When the etch step ClF3(g) → ClF2 (on 1 S and 1 Zn) + F (on 1 Zn) (ClF3 breaking its Cl-F bond) on bare ZnS(110) (zinc-blende phase) (A = 1.22 nm² per surface cell) is calculated with transition-state theory on rev-vdW-DF2//r2SCAN+rVV10 (remark: not checked against measurements; a barrierless path may exist), the log10 of the rate constant of crossing the barrier in s⁻¹ (from the adsorbed state, 25 °C) is 11.1, the log10 of the rate constant of crossing the barrier in s⁻¹ (from the adsorbed state, 250 °C) is 11.6 and the log10 of the rate constant of crossing the barrier in s⁻¹ (from the adsorbed state, 600 °C) is 11.9.
When a Zn atom (bonded to 4 O; to 5 O without the defect; 2.47 Å from the defect) at an O vacancy holding two H (charge +2; as one H on metal and a hydroxyl; the missing O was bonded to 4 In; nearest metals In at 2.1 Å, In at 2.3 Å, In at 2.3 Å, In at 2.6 Å and Ga at 3.5 Å) in amorphous mixed oxide of indium, gallium and zinc in the atomic proportions 3:1:2 is calculated with HSE06 on r2SCAN geometries (remark: such values missed their lab check; a learned potential made the glass), the quadrupole coupling C_Q of ⁶⁷Zn is -22.7 MHz.
When the reaction Sn(CF3COO)2* + 2 F* → Sn vacancy + SnF2(CF3COO)2(g) at a top Sn atom (originally bonded to 6 F) on (001) surface of SnF4 (A = 1.65 nm² per surface cell) is calculated with r2SCAN+rVV10 (remark: not checked against measurements; a state may be metastable), the desorption energy of the etch product is 3.70 eV.
When cleavage through a sheet of B on Ga sites in the (10-10) plane of GaN (space group P63mc) (wurtzite structure, 1.51 B per nm² or 1 per 4 primitive cells of the plane, neutral cell, cut between atomic planes 1.84 Å apart, with Ga and N outermost on both sides) is calculated with HSE06 on r2SCAN geometries (remark: not checked against measurements), the change in the relaxed work of separation per B atom (its segregation energy from the crystal to the new surface, negative if it embrittles) is -1.81 eV, the relative change in the relaxed work of separation (from the pure crystal's) is -12.2 % and the relaxed work of separation (both faces together) is 3.14 J/m².
We ran r2SCAN+rVV10 on a W interstitial (W_{i}) in cristobalite-like GeSe2 (space group #122) (remark: the spin is unsure; a lower state may be missing) and found that its unpaired electrons (charge +3) is 3, its unpaired electrons (charge +2) is 2, its unpaired electrons (charge +1) is 1, its unpaired electrons (charge 0) is 0.0, its unpaired electrons (charge -1) is 1 and its unpaired electrons (charge -2) is 0.0.
When an ordered monolayer of the alkene C9H10 (Si-H* + R-CH=CH2 → Si-CH2CH2R*, R = benzyl) on H-passivated Si(111) surface with one H per top-layer Si (Γ = 3.91 molecules nm⁻², 2/cell) is calculated with rev-vdW-DF2 (remark: not checked against measurements), the reaction energy per molecule (from the uncoated surface and the gas, negative if favourable) is -1.82 eV and the reaction energy per area (from the uncoated surface and the gas, negative if favourable) is -7.1 eV/nm².
We ran HSE06 hybrid DFT on interstitial O near SiO2-covered polar faces of GaN (0.2 Å into the GaN from interface 1, the Ga face, (0001), of GaN against SiO2, bonded to 2 Ga + 1 N at charge +2, bonded to 3 Ga at charge -2) (remark: one site in one model; a metastable level; this method missed its lab check; includes rebonding) and found that its vertical level above valence band of GaN (charge -1 to -2) is 3.37 eV, its relaxation energy after the vertical transition (charge -1 to -2) is 1.28 eV, its vertical level above valence band of GaN (charge -2 to -1) is 0.82 eV, its relaxation energy after the vertical transition (charge -2 to -1) is 1.27 eV and its mass-weighted displacement ΔQ between the charge states (-1/-2) is 15.3 amu^½ Å.
When Au on Hf's site in HfZrO4 (space group Pc) (net spin 0 μB at charge +1 and 1 μB at charge 0) is calculated with HISS (remark: such values missed their lab check), the relaxation energy (charge +1, from the geometry of charge 0) is 1.66 eV, the Huang Rhys factor (charge +1, from the geometry of charge 0) is 42, the effective phonon energy (charge +1, along the +1/0 configuration coordinate) is 35 meV, the relaxation energy (charge 0, from the geometry of charge +1) is 1.91 eV, the Huang Rhys factor (charge 0, from the geometry of charge +1) is 65 and the effective phonon energy (charge 0, along the +1/0 configuration coordinate) is 26 meV.
When the etch step (*Ge)SiH(OH)2 + HCl(g) → *GeH + SiHCl(OH)2(g) (HCl breaking the last Si-Ge back bond) on Ge(111), with one H on each top Ge atom (1.25 nm² cell) is calculated with transition-state theory on HSE06-D3(BJ)//r2SCAN+rVV10 with a CCSD(T) cluster correction (remark: r2SCAN+rVV10 missed its lab check on barriers), the log10 of the rate of crossing the barrier in s⁻¹ (from the gas at 1 Torr, per free site, 25 °C) is -17.9, the log10 of the rate of crossing the barrier in s⁻¹ (from the gas at 1 Torr, per free site, 250 °C) is -9.4, the log10 of the rate of crossing the barrier in s⁻¹ (from the gas at 1 Torr, per free site, 600 °C) is -4.7, the log10 of the rate constant of crossing the barrier in s⁻¹ (from the adsorbed state, 25 °C) is -12.2, the log10 of the rate constant of crossing the barrier in s⁻¹ (from the adsorbed state, 250 °C) is -1.9 and the log10 of the rate constant of crossing the barrier in s⁻¹ (from the adsorbed state, 600 °C) is 3.6.
When a Na interstitial (Na_{i}) in ordered AlSb0.5As0.5 (space group #115) (ordered alloy, under the most favorable growth conditions for the defect, Δμ_Na = -0.67 eV relative to the elemental phase) is calculated with r2SCAN+rVV10 with HSE06 band edges + a hydrogenic model with r2SCAN's band mass (remark: a lower state may be missing; not checked against measurements), the formation energy with Fermi level at valence band top (charge 0) is 1.35 eV.
We ran r2SCAN+rVV10 on (Mg, Hf)-codoped w-AlN with Mg on 8.33% and Hf on 8.33% of cation sites (biaxially strained (-2%) (0001) film, single Al40Mg4Hf4N48 SQS, coherent polarization reversal through the layered hexagonal phase) and found that its mean travel of the anions relative to the cations is 1.222 Å and its effective charge of an anion over its travel is -2.93 e.
We ran rev-vdW-DF2 on r2SCAN+rVV10 geometries on the reaction Si-O + CH3OH → Si-OCH3 + H-O of one molecule with one Si-O bond in B- and P-doped silica glass with B:P:Si = 3:2:14 (simulated as Si28B6P4O75) (one 1.66 Å bond chosen for a low-energy saddle point, first coordination shell 4 O around the attacked Si and 1 P + 1 Si around the leaving O, whose bond angle is 123°) (remark: the same calculation in r2SCAN+rVV10 missed its lab check on reaction energies; the glass is a bond-switching model; other bonds change too; includes a lasting rearrangement of the glass) and found that its reaction energy (from the free gas and the empty glass, negative if favourable) is -0.51 eV.
We ran HSE06 on r2SCAN geometries on an O atom (bonded to 3 In and 1 Zn; 2.27 Å from the defect) at interstitial H (charge -1; as H on metal; nearest metals In at 1.8 Å, Zn at 1.9 Å, In at 2.8 Å, Zn at 2.9 Å and In at 2.9 Å) in amorphous ternary oxide containing indium and zinc in a mole ratio of 5 to 1 (remark: such values missed their lab check; a learned potential made the glass; usually not the lowest form at this charge; the sign means little, as η is near 1) and found that its quadrupole coupling C_Q of ¹⁷O is -3.03 MHz.
When an added Ge atom in a-Ru50Ti50 (relaxed from the largest voids, site-averaged) is calculated with PBEsol on r2SCAN geometries (remark: the same calculation in r2SCAN missed its lab check; a learned potential made the glass; single hops understate the barrier to diffusion), the barrier of the easiest single hop is 1.11 eV.
We ran binary-encounter-Bethe (BEB) theory on G0W0 levels//ωB97X-D3(BJ) on gaseous CO(OH)2 (name: carbonic acid) (remark: this method missed its lab check) and found that its peak total electron-impact ionization cross section is 6.84 Å².
When a F monovacancy (V_{F}) in CaF2 (space group #225) (total magnetization (μB): 0 for q = +1, 1 for q = 0) is calculated with DD-r2SCAN (remark: such values missed their lab check), the vertical emission energy if radiative (electron capture at charge +1) is 0.76 eV, the vertical photoionization energy (electron release from charge 0) is 4.87 eV, the vertical emission energy if radiative (hole capture at charge 0) is 7.89 eV and the vertical photoionization energy (hole release from charge +1) is 12.00 eV.